Simulation summary

Si_3≡Si• defect near the interface of the HfO2/SiO2/Si(001) stack, 0.6 Å into the Si from interface 4, the lower (001) face of Si against SiO2, total charge 0, reaction: Si• + H2 → Si-H + H; r²SCAN+rVV10 (remark: one path at one site in one model; the released atom ends up bonded, not free; an end point may not be fully relaxed; the path dips below its end; the same calculation in HSE06 missed its lab check); final-state energy, E_FS, with the bare neutral dangling bond and H2 in the gas phase as the energy zero: 0.51 eV